First-principles data

ZrSn2S3Se3 (P3m1, No. 156)
functional: r2SCAN+D3(BJ)
remark: without LO-TO splitting
highest Γ-point phonon frequency: 332 cm^-1

RuPtO4 (Cmmm, No. 65)
functional: HSE12s+SOC
G_H: 116.2 GPa
aggregate Young's modulus Y (VRH): 309.0 GPa
Hill-averaged Poisson ratio: 0.329
aggregate compressional wave velocity V_P: 6.899 km/s
v_t (polycrystal): 3.480 km/s
elastic-constant Debye temperature T_D: 532.4 K

Y3Zn2 (Cmmm, No. 65)
functional: HSE06
calculated energy gap: 0.00 eV

LiGaSn (Fmmm, No. 69)
functional: PET-OMat-S (machine-learned potential)
cell volume per atom: 22.5 Å³ per atom

Ba2ZnSbO6 (Fm-3m)
functional: SevenNet-0 (machine-learned potential)
bulk modulus: 102 GPa

Ba2SnI6 (C2/m, No. 12)
functional: r2SCAN+rVV10
remark: doubtful
conduction-band effective mass: 0.71 m_e

Cs2NaRhCl6 (Fm-3m, No. 225)
functional: PBEsol+DMFT
largest persistent d-electron local moment in the paramagnet: 0.000 μB
largest instantaneous d-shell moment m_inst: 1.078 μB

MoPt4 (I4/m, No. 87), under biaxial strain of -0.5% in the (001) plane
functional: HSE06
lowest optical phonon frequency at Γ (imaginary shown as negative): 116.4 cm^-1

Sr2SI2 (P-3m1, No. 164)
functional: PET-OMAD-S+D3(BJ) (machine-learned potential)
cell volume per atom: 33.6 Å³ per atom

MnTe (P6_3mc, No. 186), keeping the CdTe lattice
functional: PBEsol
magnetic moment per atom: 2.50 μB/atom

SrPb2Bi (P4/mmm), -0.8% biaxial strain in the (110) plane
functional: vdW-DF-C09
remark: doubtful: the differences between the cells may be largely numerical noise or rounding
lowest optical phonon frequency at Γ (imaginary shown as negative): 47.65 cm^-1

Ti3AlB (Pm-3m, No. 221)
functional: HSE06
calculated energy gap: 0.00 eV